Calculated properties

Compound	Space group	System	Method	Remark	Result
In₃Te₄	R-3m, No. 166	-0.75% [1-100] uniaxial strain	BEEF-vdW	-	N(E) within ~0.2 eV of EF 0.242 states/eV per atom; total energy per atom referenced to zero strain 0.235 meV atom⁻¹; axial stress under uniaxial loading (tensile positive) -0.352 GPa
PNO₂F₆	C2/m, No. 12	pressure: 1 GPa	HSE06+D3	-	lattice constant b 5.607 Å; cell length c 4.839 Å; mass density 2.728 g cm⁻³; average distance from each atom to its closest neighbor 1.464 Å
B1 scandium monosulfide	-	-	HSE06	-	N(E) within ~0.2 eV of EF 0.420 states/eV per atom; average Fermi velocity 9.213 10⁵ m/s
Pt₈NiPd	P4/m, No. 83	-0.8% (001) biaxial strain	HSE06	-	calculated band-gap energy 0.00 eV
Ag₂InGaSe₂Te₂	C2, No. 5	+3% (001) biaxial strain	r²SCAN	-	volume per atom 30.3 Å³/atom
InGa₂Sb₃	C222₁, No. 20	-	PBEsol	-	shear modulus (VRH average) 26.51 GPa; Young's modulus (Voigt–Reuss–Hill average) 67.17 GPa; Poisson's ratio (Hill) 0.267; empirical-model Hv 4.003 GPa; polycrystalline longitudinal sound velocity 3.849 km/s; transverse elastic wave velocity in the polycrystal 2.171 km/s
antiperovskite Y₃InC	-	-	PET-OMAD-S (machine-learned potential)	without LO-TO splitting	ω_max(Γ) 320 cm^-1
PdCu6Ge	P-6m2	-	r²SCAN	-	E_form -0.05 eV/atom
Sc₂ZnAl	Pmma, No. 51	-	BEEF-vdW	-	volume per atom 19.1 Å³/atom
BaSeSO6	R3	-0.8% biaxial strain in the (0001) plane	HSE06+D3	-	calculated band-gap energy 5.49 eV
GaBr₂I	P6₃/mmc, No. 194	-1% (11-20) biaxial strain	PBEsol	doubtful	⟨ε∞⟩ 5.395; n∞ (orientational average) 2.323
Ba3TiSn2O9	P-3m1	-	r²SCAN-L	doubtful	hole effective mass (harmonic mean over directions) 1.154 m0
Sr₂CdBi₂	Cmc2₁, No. 36	lattice fixed to that of Sr₂CdSb₂	DD-r²SCANH+SOC	-	calculated smallest valence-to-conduction band gap at the same k-point 0.261 eV
B1 calcium oxide	-	-1.6% [110] uniaxial strain	r²SCAN+D3(BJ)	-	total energy per atom referenced to zero strain 2.244 meV atom⁻¹; axial stress under uniaxial loading (tensile positive) -3.322 GPa
Ba3MgO4	Pm-3m	-	PBEsol	-	E_form -2.33 eV/atom
YOs2Al2B	P4/mmm	-	PBEsol	-	softest optical mode frequency at q = 0 (negative if unstable) 59.04 cm^-1